Relaxed structures from a DFT study of these cases:
- a Se vacancy with added NH near the interface of amorphous HfO2 on monolayer WSe2
- a Se vacancy near the interface of amorphous HfO2 on monolayer WSe2

They can include metastable forms and reference structures, such as a clean host or a free molecule. Learned potentials proposed many of the starting structures, and made any amorphous part.

A periodic cell (H9Hf50NO104Se31W16), relaxed in r2SCAN+rVV10:
211
Lattice="13.1978 0 0 0 11.4296 0 0 0 20.1295" pbc="T T T"
Se 5.267 0.655 1.355
Se 8.615 0.612 1.536
Se 6.928 3.481 1.507
Se 10.284 3.477 1.549
Se 5.25 6.347 1.538
Se 8.605 6.373 1.529
Se 6.972 9.248 1.546
Se 1.966 0.618 1.634
Se 11.909 0.627 1.608
Se 0.341 3.483 1.588
Se 3.618 3.452 1.589
Se 1.98 6.35 1.604
Se 11.914 6.342 1.587
Se 0.345 9.205 1.614
Se 3.599 9.249 1.611
Se 10.278 9.213 1.579
W 5.302 2.421 3.173
W 8.6 2.534 3.174
W 3.635 5.377 3.23
W 6.937 5.399 3.165
W 10.242 5.386 3.212
W 5.3 8.273 3.183
W 8.606 8.274 3.214
W 3.757 11.193 3.234
W 6.84 11.202 3.16
W 1.978 2.537 3.274
W 11.887 2.534 3.264
W 0.335 5.385 3.263
W 11.894 8.241 3.264
W 1.987 8.253 3.276
W 0.331 11.094 3.305
W 10.241 11.104 3.252
N 5.349 0.679 4.168
Se 6.937 3.455 4.811
Se 8.568 6.343 4.85
Se 5.307 6.353 4.82
Se 8.511 0.646 4.865
Se 3.694 3.435 4.893
Se 0.322 3.503 4.941
Se 10.2 3.49 4.887
Se 1.994 6.325 4.915
Se 11.864 6.328 4.923
Se 3.702 9.188 4.899
Se 10.225 9.202 4.919
Se 6.921 9.287 4.85
Se 11.855 0.638 4.952
Se 1.953 0.682 4.981
Se 0.336 9.177 4.96
H 3.533 11.286 5.008
H 5.812 6.716 7.043
H 2.818 5.704 7.205
O 5.479 3.452 7.279
H 8.504 7.047 7.309
H 0.379 0.386 7.558
O 3.545 6.108 7.7
O 0.153 10.879 7.7
O 0.97 2.098 7.762
O 11.012 2.514 7.827
O 6.135 6.35 7.88
O 8.423 7.73 7.991
Hf 5.993 1.766 8.142
O 4.052 0.979 8.244
O 2.854 9.401 8.176
O 7.995 1.379 8.472
O 13.133 5.063 8.482
O 1.067 7.693 8.543
Hf 12.721 3.188 8.62
Hf 5.013 4.742 8.722
O 11.962 8.659 8.906
O 10.71 6.405 9.032
O 6.053 11.165 8.953
Hf 2.427 1.907 9.074
O 3.195 3.814 9.133
Hf 3.013 7.545 9.122
Hf 0.673 9.673 9.108
Hf 10.035 8.271 9.305
O 5.029 8.546 9.342
Hf 4.098 10.498 9.277
Hf 9.961 2.03 9.358
Hf 6.855 7.495 9.474
O 8.801 3.757 9.608
Hf 12.763 6.711 9.56
O 5.822 2.925 9.732
O 9.899 11.224 9.718
O 8.135 9.206 9.849
O 2.122 11.412 9.78
Hf 7.838 11.235 9.886
O 0.87 2.936 10.231
O 6.509 5.5 10.165
O 4.089 6.054 10.219
O 11.781 1.347 10.28
O 11.331 3.656 10.323
Hf 9.949 5.198 10.603
O 1.65 6.259 10.605
O 2.276 9.052 10.613
O 8.814 7.035 10.722
O 13.084 10.591 10.921
Hf 7.34 3.33 11.03
Hf 2.381 4.382 10.995
O 8.406 1.456 11.101
O 3.201 2.105 11.108
O 13.139 8.04 11.194
O 10.511 8.985 11.214
O 4.286 10.777 11.349
Hf 11.19 11.111 11.35
O 11.6 6.078 11.401
O 6.407 7.849 11.576
O 7.075 10.505 11.683
Hf 12.662 2.659 11.811
Hf 1.734 11.015 11.823
Hf 5.249 6.072 11.894
O 8.889 4.345 12.126
Hf 1.733 7.758 12.135
Hf 8.462 8.748 12.067
O 6.304 1.917 12.298
Hf 4.401 1.302 12.431
O 0.898 4.251 12.382
O 3.784 4.677 12.384
O 3.834 7.812 12.446
O 6.37 4.458 12.505
Hf 5.286 9.375 12.593
O 11.277 1.247 12.742
O 0.782 1.256 12.651
Hf 11.71 7.667 12.66
O 9.381 10.669 12.873
Hf 7.652 0.525 13.127
O 1.381 9.516 13.158
O 11.803 3.718 13.346
O 2.967 0.173 13.364
O 9.752 8.051 13.5
O 0.451 7.121 13.613
O 5.615 11.301 13.616
O 7.155 8.938 13.7
O 11.915 9.543 13.663
O 8.569 2.255 13.797
Hf 7.859 4.229 13.938
O 3.696 2.485 13.99
Hf 0.057 5.061 14.137
O 7.992 6.231 14.09
O 5.232 6.307 14.058
Hf 10.547 2.408 14.25
O 11.457 6.203 14.155
Hf 4.268 4.369 14.437
Hf 1.882 1.535 14.468
O 2.664 5.612 14.578
O 4.798 9.004 14.615
O 0.704 3.137 14.839
Hf 10.232 10.041 14.784
O 6.234 3.878 15.062
O 9.619 4.265 15.14
Hf 6.644 7.537 15.083
Hf 0.341 9.403 15.056
O 7.718 11.348 15.109
Hf 9.763 6.495 15.156
O 10.239 0.656 15.29
Hf 3.496 7.301 15.256
O 1.215 11.246 15.44
Hf 5.634 10.733 15.553
O 2.066 8.609 15.783
O 10.164 8.351 15.937
O 11.933 10.303 16.037
O 11.513 2.601 16.101
O 13.161 5.191 16.16
O 7.952 6.831 16.436
O 5.192 7.11 16.404
O 2.292 2.081 16.48
O 4.219 3.995 16.531
O 6.074 1.133 16.629
O 6.691 9.336 16.569
O 12.897 8.011 16.825
O 4.009 11.073 16.791
Hf 8.311 0.777 16.935
O 8.133 2.862 16.859
Hf 0.248 3.22 16.901
Hf 11.406 0.579 17.136
Hf 6.196 3.389 17.058
O 10.213 5.842 17.098
O 2.95 6.584 17.071
O 9.615 10.604 17.154
Hf 10.1 3.727 17.259
Hf 1.951 0.143 17.405
O 0.09 1.188 17.6
Hf 1.687 8.006 17.837
Hf 10.812 8.909 17.793
Hf 12.379 6.126 17.908
O 9.969 1.687 17.989
O 6.452 5.129 18.037
Hf 3.214 3.114 18.09
O 11.905 4.099 18.169
Hf 4.739 6.469 18.223
Hf 8.172 6.423 18.32
O 1.393 9.951 18.321
Hf 5.084 0.494 18.414
O 1.419 3.768 18.378
O 7.309 0.044 18.529
Hf 7.09 9.418 18.528
O 5.228 2.577 18.642
O 8.878 8.361 18.59
O 11.733 10.553 18.71
O 3.116 1.122 18.785
O 9.008 4.564 18.923
O 0.811 6.613 18.886
O 11.292 7.421 18.942
O 6.465 7.486 18.897
O 3.604 8.068 18.937
H 12.674 10.433 18.939
O 3.624 4.971 19.142
H 4.118 8.903 19.137
O 5.255 10.056 19.103
H 2.703 5.288 19.236
H 8.477 3.976 19.478

A periodic cell (H9Hf50NO104Se31W16, charge +1, net moment 1 μB), relaxed in r2SCAN+rVV10:
211
Lattice="13.1978 0 0 0 11.4296 0 0 0 20.1295" pbc="T T T"
Se 5.266 0.651 1.362
Se 8.621 0.619 1.546
Se 6.937 3.481 1.522
Se 5.253 6.336 1.547
Se 8.615 6.369 1.538
Se 1.966 0.624 1.634
Se 11.914 0.634 1.611
Se 0.341 3.489 1.587
Se 3.615 3.457 1.598
Se 10.291 3.484 1.551
Se 1.976 6.355 1.602
Se 11.916 6.351 1.587
Se 0.347 9.211 1.613
Se 3.605 9.24 1.61
Se 6.971 9.232 1.558
Se 10.273 9.218 1.585
W 5.303 2.429 3.19
W 8.613 2.541 3.185
W 3.62 5.38 3.236
W 6.951 5.396 3.174
W 10.251 5.389 3.218
W 5.297 8.262 3.19
W 8.608 8.263 3.223
W 3.745 11.185 3.232
W 6.854 11.191 3.174
W 1.974 2.539 3.278
W 11.891 2.542 3.268
W 0.336 5.393 3.264
W 11.894 8.25 3.267
W 1.993 8.256 3.276
W 0.339 11.1 3.307
W 10.247 11.118 3.257
N 5.366 0.685 4.119
Se 6.954 3.465 4.819
Se 5.303 6.34 4.826
Se 8.53 0.656 4.873
Se 3.681 3.445 4.893
Se 0.322 3.512 4.945
Se 10.215 3.497 4.899
Se 1.987 6.335 4.921
Se 8.58 6.338 4.86
Se 11.871 6.337 4.928
Se 3.701 9.187 4.902
Se 10.228 9.208 4.923
Se 6.925 9.267 4.851
Se 11.866 0.646 4.956
Se 1.949 0.688 4.992
Se 0.341 9.183 4.961
H 3.547 11.344 5.004
H 5.75 6.763 7.066
O 5.486 3.45 7.272
H 2.75 5.628 7.337
H 8.514 7.004 7.341
H 0.38 0.384 7.567
O 3.523 6.093 7.687
O 0.159 10.871 7.677
O 0.965 2.099 7.753
O 11.013 2.511 7.82
O 6.106 6.368 7.873
O 8.423 7.716 7.989
O 4.046 0.981 8.232
Hf 5.987 1.77 8.164
O 2.862 9.397 8.16
O 7.991 1.379 8.467
O 13.137 5.066 8.461
O 1.066 7.696 8.536
Hf 12.718 3.193 8.621
Hf 5.009 4.746 8.72
O 11.96 8.659 8.899
O 10.71 6.404 9.027
O 6.048 11.167 8.954
Hf 2.422 1.908 9.071
O 3.191 3.815 9.121
Hf 3.012 7.549 9.122
Hf 0.667 9.672 9.105
Hf 10.034 8.27 9.307
O 5.024 8.545 9.341
Hf 4.093 10.498 9.273
Hf 9.963 2.03 9.359
Hf 6.852 7.497 9.477
O 8.802 3.758 9.604
Hf 12.764 6.709 9.555
O 5.812 2.936 9.74
O 9.9 11.225 9.716
O 8.134 9.205 9.84
O 2.117 11.41 9.769
Hf 7.84 11.233 9.883
O 0.869 2.939 10.227
O 6.509 5.505 10.152
O 4.083 6.046 10.217
O 11.777 1.351 10.284
O 11.335 3.66 10.316
Hf 9.95 5.199 10.602
O 1.647 6.259 10.598
O 2.279 9.05 10.599
O 8.816 7.036 10.723
O 13.086 10.595 10.915
Hf 7.345 3.332 11.03
Hf 2.382 4.384 10.994
O 8.408 1.457 11.096
O 3.199 2.101 11.101
O 13.139 8.044 11.187
O 10.511 8.986 11.213
O 4.277 10.778 11.345
O 11.603 6.08 11.396
Hf 11.191 11.111 11.352
O 6.405 7.849 11.572
O 7.077 10.505 11.677
Hf 12.662 2.662 11.814
Hf 1.738 11.024 11.817
Hf 5.247 6.071 11.891
O 8.895 4.34 12.124
Hf 1.731 7.76 12.128
Hf 8.462 8.748 12.067
O 6.306 1.92 12.295
Hf 4.401 1.307 12.428
O 0.9 4.254 12.382
O 3.785 4.673 12.384
O 3.832 7.811 12.435
O 6.377 4.465 12.498
O 0.784 1.26 12.65
Hf 5.282 9.375 12.583
O 11.281 1.245 12.748
Hf 11.711 7.668 12.656
O 9.382 10.67 12.871
Hf 7.654 0.527 13.121
O 1.384 9.523 13.15
O 2.968 0.178 13.362
O 11.808 3.718 13.351
O 9.753 8.054 13.501
O 0.452 7.129 13.612
O 5.615 11.303 13.605
O 7.15 8.939 13.695
O 11.915 9.549 13.654
O 8.57 2.254 13.798
Hf 7.86 4.229 13.935
O 3.697 2.488 13.99
Hf 0.063 5.064 14.141
O 7.994 6.231 14.084
O 5.227 6.306 14.053
O 11.46 6.205 14.154
Hf 10.549 2.407 14.252
Hf 4.264 4.372 14.438
Hf 1.884 1.538 14.466
O 2.658 5.615 14.579
O 4.791 9.005 14.606
O 0.71 3.143 14.846
Hf 10.234 10.04 14.78
Hf 0.344 9.412 15.042
O 6.232 3.88 15.059
O 9.62 4.266 15.143
Hf 6.64 7.533 15.069
O 7.716 11.341 15.104
Hf 9.765 6.497 15.153
O 10.226 0.657 15.303
Hf 3.489 7.305 15.255
O 1.219 11.246 15.438
Hf 5.634 10.732 15.537
O 2.054 8.607 15.789
O 10.165 8.353 15.936
O 11.936 10.306 16.03
O 11.517 2.598 16.105
O 13.158 5.194 16.168
O 7.948 6.835 16.426
O 5.189 7.111 16.397
O 2.297 2.077 16.483
O 4.22 4.001 16.535
O 6.075 1.134 16.619
O 6.686 9.331 16.557
O 12.883 8.013 16.849
O 4.014 11.066 16.789
Hf 8.319 0.774 16.924
O 8.136 2.861 16.864
Hf 0.248 3.222 16.904
Hf 11.408 0.576 17.141
Hf 6.197 3.382 17.051
O 10.204 5.845 17.106
O 2.946 6.587 17.075
O 9.619 10.599 17.169
Hf 10.102 3.725 17.259
Hf 1.95 0.14 17.405
O 0.094 1.185 17.603
Hf 1.681 8.006 17.843
Hf 10.823 8.903 17.79
Hf 12.376 6.126 17.918
O 9.973 1.686 17.994
O 6.455 5.123 18.036
Hf 3.216 3.107 18.086
O 11.903 4.099 18.177
Hf 4.741 6.461 18.212
Hf 8.175 6.418 18.302
O 1.397 9.95 18.336
Hf 5.088 0.486 18.396
O 1.422 3.759 18.389
O 7.311 0.038 18.519
Hf 7.095 9.411 18.502
O 5.231 2.567 18.643
O 8.877 8.354 18.598
O 11.749 10.544 18.713
O 3.119 1.114 18.789
O 9.006 4.56 18.932
O 0.81 6.612 18.901
O 6.463 7.482 18.898
H 12.698 10.418 18.909
O 11.287 7.419 18.961
O 3.607 8.058 18.953
O 3.624 4.968 19.15
H 4.126 8.894 19.135
O 5.268 10.057 19.121
H 2.699 5.283 19.215
H 8.441 3.96 19.436

A periodic cell (H9Hf50NO104Se31W16, charge +2), relaxed in r2SCAN+rVV10:
211
Lattice="13.1978 0 0 0 11.4296 0 0 0 20.1295" pbc="T T T"
Se 5.268 0.637 1.361
Se 6.948 3.47 1.536
Se 8.629 6.355 1.543
Se 1.974 0.615 1.636
Se 8.627 0.612 1.557
Se 11.926 0.63 1.614
Se 0.347 3.483 1.586
Se 3.62 3.452 1.605
Se 10.3 3.479 1.551
Se 5.261 6.318 1.554
Se 11.923 6.349 1.585
Se 1.978 6.352 1.601
Se 0.352 9.205 1.613
Se 3.616 9.227 1.607
Se 6.974 9.212 1.569
Se 10.273 9.212 1.588
W 5.305 2.417 3.207
W 8.629 2.536 3.194
W 3.611 5.376 3.24
W 6.966 5.387 3.182
W 10.265 5.381 3.222
W 5.298 8.241 3.196
W 8.617 8.24 3.229
W 3.745 11.17 3.23
W 6.861 11.174 3.189
W 1.979 2.532 3.28
W 11.898 2.539 3.27
W 0.342 5.386 3.263
W 11.893 8.248 3.267
W 2.005 8.252 3.274
W 0.35 11.089 3.309
W 10.26 11.12 3.261
N 5.378 0.675 4.082
Se 6.968 3.462 4.823
Se 5.304 6.319 4.831
Se 6.936 9.239 4.848
Se 8.549 0.651 4.878
Se 3.679 3.446 4.89
Se 0.328 3.509 4.947
Se 10.233 3.493 4.91
Se 1.985 6.337 4.924
Se 8.598 6.322 4.868
Se 11.882 6.334 4.93
Se 3.706 9.18 4.907
Se 10.234 9.202 4.926
Se 11.882 0.643 4.958
Se 1.947 0.683 5.006
Se 0.348 9.176 4.961
H 3.528 11.377 5.013
H 5.692 6.812 7.095
O 5.492 3.453 7.262
H 2.714 5.587 7.422
H 8.523 6.967 7.375
H 0.379 0.384 7.571
O 0.96 2.106 7.744
O 3.506 6.085 7.676
O 0.164 10.865 7.651
O 11.012 2.511 7.813
O 6.086 6.385 7.865
O 8.422 7.709 7.986
O 2.871 9.395 8.141
O 4.039 0.986 8.218
Hf 5.981 1.777 8.176
O 13.135 5.072 8.443
O 7.986 1.381 8.456
O 1.062 7.703 8.528
Hf 12.714 3.201 8.623
Hf 5.006 4.753 8.717
O 11.956 8.665 8.892
O 10.707 6.408 9.021
O 6.042 11.174 8.954
Hf 2.418 1.913 9.067
O 3.188 3.82 9.112
Hf 3.009 7.556 9.12
Hf 0.659 9.676 9.101
Hf 10.031 8.275 9.311
O 5.021 8.548 9.339
Hf 4.087 10.502 9.266
Hf 9.961 2.034 9.36
Hf 12.761 6.712 9.549
Hf 6.849 7.504 9.479
O 8.801 3.763 9.599
O 5.803 2.949 9.742
O 9.899 11.229 9.714
O 8.131 9.209 9.831
O 2.111 11.412 9.754
Hf 7.839 11.237 9.88
O 6.508 5.512 10.142
O 0.867 2.946 10.223
O 4.079 6.044 10.211
O 11.772 1.358 10.287
O 11.336 3.669 10.309
Hf 9.948 5.205 10.6
O 1.643 6.263 10.59
O 2.279 9.054 10.583
O 8.815 7.042 10.723
O 13.087 10.604 10.908
Hf 7.345 3.339 11.028
Hf 2.378 4.389 10.993
O 8.408 1.463 11.087
O 3.193 2.098 11.093
O 13.136 8.052 11.178
O 10.508 8.99 11.212
O 4.267 10.784 11.34
O 11.602 6.087 11.389
Hf 11.191 11.115 11.354
O 6.403 7.853 11.568
O 7.077 10.509 11.673
Hf 12.66 2.67 11.816
Hf 1.741 11.042 11.808
Hf 5.243 6.075 11.887
O 8.895 4.341 12.121
Hf 1.726 7.768 12.119
Hf 8.46 8.754 12.069
O 6.308 1.928 12.291
Hf 4.403 1.315 12.425
O 0.899 4.262 12.383
O 3.781 4.677 12.383
O 3.828 7.814 12.424
O 6.378 4.474 12.494
O 0.785 1.271 12.648
Hf 5.275 9.379 12.575
Hf 11.709 7.673 12.653
O 11.282 1.249 12.752
O 9.381 10.675 12.871
Hf 7.655 0.532 13.117
O 1.387 9.537 13.14
O 2.969 0.188 13.359
O 11.811 3.722 13.358
O 9.752 8.061 13.504
O 0.453 7.141 13.609
O 11.914 9.56 13.641
O 5.614 11.308 13.595
O 7.142 8.943 13.692
O 8.572 2.257 13.798
Hf 7.861 4.231 13.932
O 3.699 2.495 13.988
O 5.22 6.31 14.049
Hf 0.066 5.072 14.149
O 7.996 6.234 14.08
O 11.462 6.211 14.154
Hf 10.55 2.409 14.255
Hf 4.262 4.38 14.437
Hf 1.887 1.548 14.463
O 2.652 5.62 14.584
O 4.78 9.01 14.598
Hf 10.237 10.041 14.779
O 0.715 3.154 14.854
Hf 0.351 9.432 15.018
O 6.232 3.884 15.057
O 9.62 4.269 15.148
Hf 6.634 7.533 15.059
O 7.714 11.339 15.1
Hf 9.766 6.5 15.152
O 10.218 0.66 15.312
Hf 3.479 7.311 15.257
O 1.227 11.253 15.434
Hf 5.633 10.734 15.524
O 2.031 8.602 15.796
O 10.169 8.353 15.937
O 11.944 10.31 16.021
O 11.518 2.598 16.11
O 13.151 5.2 16.181
O 7.943 6.843 16.42
O 5.182 7.114 16.393
O 2.303 2.076 16.485
O 4.221 4.011 16.54
O 6.678 9.328 16.546
O 6.075 1.136 16.611
O 4.017 11.06 16.788
Hf 8.326 0.771 16.916
O 8.138 2.859 16.872
Hf 0.246 3.226 16.91
O 12.858 8.011 16.894
Hf 6.197 3.377 17.044
Hf 11.411 0.572 17.142
O 10.194 5.848 17.117
O 2.94 6.594 17.081
O 9.627 10.592 17.175
Hf 10.102 3.721 17.261
Hf 1.95 0.139 17.404
O 0.098 1.183 17.605
Hf 10.836 8.893 17.791
Hf 12.369 6.124 17.94
Hf 1.669 8.005 17.851
O 9.976 1.683 18
O 6.459 5.118 18.036
Hf 3.218 3.103 18.082
O 11.899 4.096 18.191
Hf 4.741 6.455 18.203
Hf 8.18 6.414 18.287
O 1.404 9.951 18.349
Hf 5.09 0.48 18.381
O 1.424 3.751 18.4
O 7.313 0.031 18.51
Hf 7.095 9.404 18.481
O 5.234 2.56 18.644
O 8.873 8.35 18.606
O 11.763 10.536 18.715
O 3.123 1.109 18.792
O 9.003 4.556 18.945
O 0.808 6.61 18.926
O 6.46 7.477 18.903
H 12.718 10.407 18.885
O 11.272 7.411 18.989
O 3.607 8.045 18.976
H 4.128 8.881 19.141
O 5.277 10.06 19.141
O 3.623 4.965 19.161
H 2.695 5.279 19.202
H 8.404 3.947 19.396

A periodic cell (H9Hf50NO104Se31W16, charge -1, net moment 1 μB), relaxed in r2SCAN+rVV10:
211
Lattice="13.1978 0 0 0 11.4296 0 0 0 20.1295" pbc="T T T"
Se 5.218 0.71 1.306
Se 8.573 0.665 1.527
Se 6.877 3.537 1.5
Se 5.191 6.386 1.536
Se 8.561 6.393 1.456
Se 6.931 9.293 1.539
Se 1.904 0.657 1.604
Se 11.866 0.681 1.589
Se 0.284 3.526 1.597
Se 3.55 3.498 1.582
Se 10.235 3.514 1.554
Se 1.925 6.391 1.592
Se 11.858 6.374 1.587
Se 0.273 9.243 1.596
Se 3.533 9.291 1.586
Se 10.205 9.264 1.601
W 5.229 2.453 3.145
W 6.772 11.273 3.133
W 8.543 2.576 3.167
W 3.566 5.419 3.224
W 10.16 5.434 3.204
W 6.928 5.471 3.151
W 8.532 8.223 3.197
W 5.235 8.323 3.163
W 3.713 11.245 3.179
W 10.209 11.198 3.248
W 1.926 2.562 3.264
W 11.838 2.56 3.267
W 0.296 5.431 3.266
W 1.919 8.293 3.254
W 11.837 8.276 3.255
W 0.272 11.135 3.284
N 5.252 0.7 4.14
Se 6.868 3.507 4.777
Se 5.258 6.409 4.8
Se 3.638 9.324 4.845
Se 6.872 9.335 4.807
Se 2.024 0.643 4.904
Se 8.443 0.691 4.854
Se 0.281 3.528 4.936
Se 3.639 3.466 4.873
Se 10.144 3.531 4.875
Se 1.949 6.385 4.917
Se 8.522 6.364 4.891
Se 11.805 6.365 4.911
Se 0.278 9.225 4.934
Se 10.147 9.246 4.881
Se 11.834 0.677 4.961
H 3.004 5.774 6.96
H 5.896 6.626 6.996
H 2.942 9.419 7.059
O 5.486 3.385 7.291
H 8.505 7.08 7.267
H 0.408 0.28 7.515
O 3.563 6.03 7.711
O 1.004 2.025 7.76
O 11.007 2.531 7.799
O 0.149 10.807 7.763
O 6.175 6.302 7.872
O 8.436 7.71 8.005
O 2.877 9.394 8.033
Hf 6.012 1.711 8.139
O 4.089 0.896 8.279
O 8.007 1.339 8.489
O 13.17 5 8.508
O 1.092 7.66 8.521
Hf 12.751 3.112 8.579
Hf 5.06 4.687 8.707
O 11.963 8.616 8.901
O 10.726 6.359 9.029
Hf 2.454 1.847 9.065
Hf 3.014 7.407 9.143
O 6.063 11.124 9.05
O 3.264 3.729 9.167
Hf 0.618 9.609 9.178
Hf 9.98 2.027 9.325
Hf 10.046 8.224 9.308
O 5.011 8.493 9.305
Hf 4.148 10.449 9.355
Hf 12.784 6.653 9.531
Hf 6.872 7.468 9.459
O 8.825 3.747 9.621
O 5.877 2.889 9.737
O 9.925 11.23 9.699
O 2.148 11.343 9.774
O 8.166 9.188 9.871
Hf 7.874 11.221 9.921
O 11.855 1.343 10.161
O 0.921 2.909 10.209
O 6.532 5.499 10.163
O 4.102 5.985 10.216
O 11.356 3.639 10.32
O 2.398 8.99 10.46
Hf 9.986 5.172 10.622
O 1.693 6.239 10.575
O 8.864 7.016 10.743
O 13.106 10.6 10.946
Hf 7.38 3.302 11.047
Hf 2.424 4.361 10.978
O 8.434 1.44 11.119
O 3.194 1.965 11.131
O 0.008 8.063 11.124
O 10.555 8.991 11.212
Hf 11.21 11.147 11.3
O 11.663 6.082 11.377
O 4.316 10.734 11.381
O 6.434 7.838 11.569
O 7.107 10.49 11.715
Hf 12.691 2.684 11.761
Hf 1.757 11.104 11.833
Hf 5.288 6.048 11.9
O 8.939 4.317 12.149
Hf 1.787 7.803 12.109
Hf 8.507 8.743 12.078
O 6.34 1.914 12.341
O 0.939 4.232 12.351
O 3.841 4.616 12.367
O 3.871 7.796 12.444
Hf 4.436 1.29 12.485
O 6.435 4.464 12.498
O 11.26 1.323 12.598
Hf 11.768 7.677 12.636
Hf 5.346 9.356 12.627
O 0.782 1.262 12.663
O 9.415 10.656 12.88
O 1.448 9.532 13.083
Hf 7.687 0.515 13.169
O 11.842 3.74 13.308
O 2.99 0.174 13.399
O 0.511 7.1 13.533
O 9.816 8.059 13.509
O 5.635 11.281 13.637
O 7.221 8.919 13.717
O 12.004 9.496 13.715
O 8.618 2.243 13.829
O 3.717 2.479 14.016
Hf 7.885 4.216 13.966
O 5.271 6.293 14.049
Hf 0.107 5.061 14.107
O 8.027 6.222 14.123
O 11.506 6.223 14.139
Hf 10.604 2.417 14.207
Hf 4.269 4.366 14.45
Hf 1.889 1.529 14.499
O 2.671 5.613 14.528
O 4.869 8.989 14.623
O 0.705 3.121 14.811
Hf 10.303 9.986 14.786
O 7.701 0.008 15.148
O 10.569 0.58 15.076
O 6.235 3.872 15.059
O 9.655 4.269 15.133
Hf 6.684 7.538 15.121
Hf 0.386 9.348 15.119
Hf 9.81 6.489 15.168
Hf 3.54 7.301 15.223
O 1.189 11.258 15.445
Hf 5.621 10.749 15.602
O 2.226 8.695 15.724
O 10.182 8.323 15.991
O 11.506 2.616 16.082
O 13.184 5.152 16.11
O 11.97 10.162 16.176
O 5.216 7.092 16.4
O 2.281 2.096 16.484
O 4.206 4.01 16.534
O 7.977 6.836 16.48
O 13.161 7.85 16.592
O 6.668 9.368 16.629
O 6.048 1.151 16.692
O 3.99 11.107 16.794
O 8.106 2.888 16.855
Hf 0.238 3.217 16.892
O 9.575 10.675 16.939
Hf 11.414 0.582 17.038
Hf 8.238 0.801 17.026
O 2.963 6.554 17.01
Hf 6.172 3.394 17.068
O 10.257 5.839 17.083
Hf 10.107 3.744 17.247
Hf 1.922 0.138 17.414
O 0.068 1.183 17.586
Hf 12.412 6.165 17.805
Hf 1.723 7.982 17.786
O 9.953 1.672 17.908
Hf 10.601 9.005 17.875
O 6.439 5.131 18.044
Hf 3.182 3.131 18.109
O 11.915 4.125 18.127
Hf 4.707 6.443 18.217
O 1.383 9.917 18.244
O 1.386 3.769 18.377
Hf 8.108 6.414 18.379
Hf 5.031 0.533 18.476
O 7.281 0.035 18.6
O 8.798 8.409 18.64
Hf 6.962 9.418 18.642
O 5.191 2.613 18.654
O 3.074 1.141 18.79
O 0.816 6.609 18.831
O 11.397 7.546 18.808
O 11.472 10.684 18.753
O 9.003 4.575 18.896
O 6.41 7.468 18.915
O 3.601 8.041 18.9
O 3.576 4.981 19.133
O 5.144 10.072 19.101
H 4.072 8.883 19.155
H 12.305 10.605 19.238
H 2.666 5.306 19.29
H 8.559 4.001 19.539
